Relaxed structures from a DFT study of atomic H adsorbed on Si-terminated NiSi2(111) precovered with 2.6 Si per nm²

They can include metastable forms and reference structures, such as a clean host or a free molecule. Learned potentials proposed many of the starting structures, and made any amorphous part.

A slab (HNi36Si75), relaxed in rev-vdW-DF2 with the first 54 atoms held:
112
Lattice="11.5344 0 0 -5.7672 9.9891 0 0 0 27.5" pbc="T T F"
Si 0 2.22 6
Si 3.845 2.22 6
Si 7.69 2.22 6
Si -1.922 5.55 6
Si 1.922 5.55 6
Si 5.767 5.55 6
Si -3.845 8.879 6
Si 0 8.879 6
Si 3.845 8.879 6
Ni 1.922 1.11 6.785
Ni 5.767 1.11 6.785
Ni 9.612 1.11 6.785
Ni 0 4.44 6.785
Ni 3.845 4.44 6.785
Ni 7.69 4.44 6.785
Ni -1.922 7.769 6.785
Ni 1.922 7.769 6.785
Ni 5.767 7.769 6.785
Si 0 0 7.57
Si 3.845 0 7.57
Si 7.69 0 7.57
Si -1.922 3.33 7.57
Si 1.922 3.33 7.57
Si 5.767 3.33 7.57
Si -3.845 6.659 7.57
Si 0 6.659 7.57
Si 3.845 6.659 7.57
Si 1.922 1.11 9.139
Si 5.767 1.11 9.139
Si 9.612 1.11 9.139
Si 0 4.44 9.139
Si 3.845 4.44 9.139
Si 7.69 4.44 9.139
Si -1.922 7.769 9.139
Si 1.922 7.769 9.139
Si 5.767 7.769 9.139
Ni 0 0 9.924
Ni 3.845 0 9.924
Ni 7.69 0 9.924
Ni -1.922 3.33 9.924
Ni 1.922 3.33 9.924
Ni 5.767 3.33 9.924
Ni -3.845 6.659 9.924
Ni 0 6.659 9.924
Ni 3.845 6.659 9.924
Si 0 2.22 10.709
Si 3.845 2.22 10.709
Si 7.69 2.22 10.709
Si -1.922 5.55 10.709
Si 1.922 5.55 10.709
Si 5.767 5.55 10.709
Si -3.845 8.879 10.709
Si 0 8.879 10.709
Si 3.845 8.879 10.709
Si -1.914 3.317 12.284
Si 1.951 3.313 12.283
Si 5.818 3.316 12.285
Si -3.816 6.643 12.284
Si 0.015 6.658 12.284
Si 3.886 6.661 12.285
Si -1.885 9.952 12.285
Si 1.95 9.973 12.284
Si 5.787 9.953 12.285
Ni -0.002 2.186 13.002
Ni 3.908 2.183 12.999
Ni 1.951 5.568 13.002
Ni 7.721 2.192 13.081
Ni -1.904 5.539 13.065
Ni 5.806 5.539 13.062
Ni -3.816 8.851 13.062
Ni 0.04 8.866 13.081
Ni 3.862 8.869 13.081
Si 1.953 1.109 13.778
Si 0.041 4.416 13.782
Si 3.861 4.413 13.778
Si 5.798 1.092 13.927
Si 9.644 1.094 13.926
Si 7.717 4.42 13.892
Si 1.953 7.749 13.926
Si -1.892 7.756 13.892
Si 5.791 7.755 13.885
Si 0.001 2.168 15.395
Si 3.939 2.166 15.398
Si 1.968 5.575 15.395
Si 7.737 2.174 15.508
Si -1.866 5.517 15.495
Si 5.805 5.519 15.497
Si -3.799 8.862 15.497
Si 0.064 8.861 15.508
Si 3.87 8.865 15.503
Ni 1.972 1.163 16.009
Ni 0.115 4.373 16.013
Ni 3.823 4.37 16.009
Ni 5.806 1.088 16.25
Ni 9.67 1.09 16.243
Ni 7.734 4.39 16.176
Ni 1.969 7.73 16.243
Ni -1.857 7.755 16.176
Ni 5.789 7.757 16.172
Si 0.118 0.023 17.046
Si 3.884 6.546 17.046
Si -3.803 6.635 16.968
Si 1.967 9.963 16.985
Si 3.822 0.025 17.06
Si -1.813 3.342 17.056
Si 5.734 3.337 17.061
Si 0.044 6.559 17.056
Si 1.96 3.309 17.313
Si 1.97 1.013 18.425
Si 3.954 4.448 18.426
Si -0.04 4.463 18.425
H -3.817 6.643 18.469

A slab (HNi36Si75), relaxed in rev-vdW-DF2 with the first 54 atoms held:
112
Lattice="11.5344 0 0 -5.7672 9.9891 0 0 0 27.5" pbc="T T F"
Si 0 2.22 6
Si 3.845 2.22 6
Si 7.69 2.22 6
Si -1.922 5.55 6
Si 1.922 5.55 6
Si 5.767 5.55 6
Si -3.845 8.879 6
Si 0 8.879 6
Si 3.845 8.879 6
Ni 1.922 1.11 6.785
Ni 5.767 1.11 6.785
Ni 9.612 1.11 6.785
Ni 0 4.44 6.785
Ni 3.845 4.44 6.785
Ni 7.69 4.44 6.785
Ni -1.922 7.769 6.785
Ni 1.922 7.769 6.785
Ni 5.767 7.769 6.785
Si 0 0 7.57
Si 3.845 0 7.57
Si 7.69 0 7.57
Si -1.922 3.33 7.57
Si 1.922 3.33 7.57
Si 5.767 3.33 7.57
Si -3.845 6.659 7.57
Si 0 6.659 7.57
Si 3.845 6.659 7.57
Si 1.922 1.11 9.139
Si 5.767 1.11 9.139
Si 9.612 1.11 9.139
Si 0 4.44 9.139
Si 3.845 4.44 9.139
Si 7.69 4.44 9.139
Si -1.922 7.769 9.139
Si 1.922 7.769 9.139
Si 5.767 7.769 9.139
Ni 0 0 9.924
Ni 3.845 0 9.924
Ni 7.69 0 9.924
Ni -1.922 3.33 9.924
Ni 1.922 3.33 9.924
Ni 5.767 3.33 9.924
Ni -3.845 6.659 9.924
Ni 0 6.659 9.924
Ni 3.845 6.659 9.924
Si 0 2.22 10.709
Si 3.845 2.22 10.709
Si 7.69 2.22 10.709
Si -1.922 5.55 10.709
Si 1.922 5.55 10.709
Si 5.767 5.55 10.709
Si -3.845 8.879 10.709
Si 0 8.879 10.709
Si 3.845 8.879 10.709
Si -1.912 3.32 12.278
Si 1.955 3.313 12.279
Si 5.817 3.31 12.281
Si -3.827 6.634 12.278
Si 0.018 6.665 12.284
Si 3.882 6.663 12.282
Si -1.878 9.946 12.284
Si -5.744 9.951 12.278
Si 1.954 9.975 12.289
Ni 0.004 2.187 13
Ni 3.907 2.182 13.007
Ni 1.954 5.564 13.008
Ni -3.81 8.84 13.048
Ni 7.725 2.198 13.087
Ni -1.906 5.547 13.051
Ni 5.787 5.525 13.081
Ni 0.048 8.868 13.107
Ni 3.87 8.869 13.084
Si 1.954 1.094 13.761
Si 0.033 4.418 13.764
Si 3.853 4.405 13.801
Si 5.809 1.098 13.932
Si 9.652 1.094 13.916
Si 7.722 4.427 13.897
Si -1.885 7.756 13.913
Si 1.967 7.751 13.935
Si 5.801 7.751 13.895
Si 3.934 2.143 15.397
Si 0.024 2.176 15.385
Si 1.953 5.579 15.396
Si 7.771 2.182 15.504
Si -1.88 5.536 15.457
Si 5.786 5.505 15.478
Si -3.788 8.835 15.455
Si 0.083 8.867 15.54
Si 3.9 8.885 15.501
Ni 1.972 1.123 15.985
Ni 0.089 4.388 15.986
Ni 3.747 4.323 16.056
Ni 9.695 1.103 16.241
Ni 7.738 4.415 16.192
Ni 5.816 7.742 16.19
Ni -1.845 7.758 16.217
Ni 5.827 1.109 16.261
Ni 2.004 7.73 16.261
Si 5.801 3.34 17.045
Si -3.783 6.645 16.989
Si 3.926 6.596 17.041
Si 1.996 9.974 17.006
Si 0.126 0.015 17.05
Si 3.828 0.03 17.055
Si -1.803 3.349 17.056
Si 0.062 6.551 17.054
Si 1.897 3.259 17.165
Si 4.204 4.586 18.284
Si 1.959 1.028 18.417
Si -0.013 4.437 18.414
H 3.551 4.209 19.576

A slab (HNi36Si75), relaxed in rev-vdW-DF2 with the first 54 atoms held:
112
Lattice="11.5344 0 0 -5.7672 9.9891 0 0 0 27.5" pbc="T T F"
Si 0 2.22 6
Si 3.845 2.22 6
Si 7.69 2.22 6
Si -1.922 5.55 6
Si 1.922 5.55 6
Si 5.767 5.55 6
Si -3.845 8.879 6
Si 0 8.879 6
Si 3.845 8.879 6
Ni 1.922 1.11 6.785
Ni 5.767 1.11 6.785
Ni 9.612 1.11 6.785
Ni 0 4.44 6.785
Ni 3.845 4.44 6.785
Ni 7.69 4.44 6.785
Ni -1.922 7.769 6.785
Ni 1.922 7.769 6.785
Ni 5.767 7.769 6.785
Si 0 0 7.57
Si 3.845 0 7.57
Si 7.69 0 7.57
Si -1.922 3.33 7.57
Si 1.922 3.33 7.57
Si 5.767 3.33 7.57
Si -3.845 6.659 7.57
Si 0 6.659 7.57
Si 3.845 6.659 7.57
Si 1.922 1.11 9.139
Si 5.767 1.11 9.139
Si 9.612 1.11 9.139
Si 0 4.44 9.139
Si 3.845 4.44 9.139
Si 7.69 4.44 9.139
Si -1.922 7.769 9.139
Si 1.922 7.769 9.139
Si 5.767 7.769 9.139
Ni 0 0 9.924
Ni 3.845 0 9.924
Ni 7.69 0 9.924
Ni -1.922 3.33 9.924
Ni 1.922 3.33 9.924
Ni 5.767 3.33 9.924
Ni -3.845 6.659 9.924
Ni 0 6.659 9.924
Ni 3.845 6.659 9.924
Si 0 2.22 10.709
Si 3.845 2.22 10.709
Si 7.69 2.22 10.709
Si -1.922 5.55 10.709
Si 1.922 5.55 10.709
Si 5.767 5.55 10.709
Si -3.845 8.879 10.709
Si 0 8.879 10.709
Si 3.845 8.879 10.709
Si -1.913 3.321 12.278
Si 1.949 3.312 12.285
Si 5.812 3.32 12.276
Si -3.818 6.644 12.273
Si 0.016 6.66 12.28
Si 3.88 6.662 12.28
Si -1.883 9.945 12.284
Si 5.779 9.946 12.285
Si 1.946 9.978 12.288
Ni -0.008 2.178 13
Ni 3.909 2.176 12.999
Ni 1.95 5.572 13.016
Ni 7.718 2.207 13.08
Ni -1.902 5.54 13.059
Ni 5.8 5.54 13.056
Ni -3.82 8.853 13.058
Ni 0.044 8.86 13.109
Ni 3.851 8.863 13.106
Si 1.951 1.105 13.781
Si 0.035 4.411 13.779
Si 3.865 4.409 13.777
Si 5.8 1.093 13.922
Si 9.638 1.095 13.921
Si 7.716 4.437 13.899
Si -1.902 7.752 13.909
Si 5.797 7.752 13.902
Si 1.951 7.744 13.966
Si -0.008 2.158 15.391
Si 3.939 2.155 15.393
Si 1.966 5.577 15.416
Si 7.732 2.238 15.478
Si -1.874 5.527 15.461
Si 5.802 5.528 15.458
Si -3.807 8.857 15.464
Si 0.062 8.863 15.516
Si 3.862 8.867 15.51
Ni 1.967 1.166 16.01
Ni 0.116 4.355 16.004
Ni 3.819 4.351 16.004
Ni 9.641 1.089 16.244
Ni 7.73 4.431 16.21
Ni -1.867 7.76 16.212
Ni 5.788 7.759 16.206
Ni 5.826 1.088 16.25
Ni 1.965 7.715 16.346
Si 0.117 0.035 17.048
Si 7.733 0.036 16.99
Si -1.809 3.343 17.047
Si 5.731 3.337 17.05
Si 3.912 6.499 17.044
Si -3.809 6.657 16.984
Si 3.817 0.04 17.058
Si 0.013 6.508 17.053
Si 1.964 3.298 17.352
H 1.963 8.58 17.788
Si 1.965 1.006 18.437
Si -0.044 4.444 18.431
Si 3.962 4.435 18.436
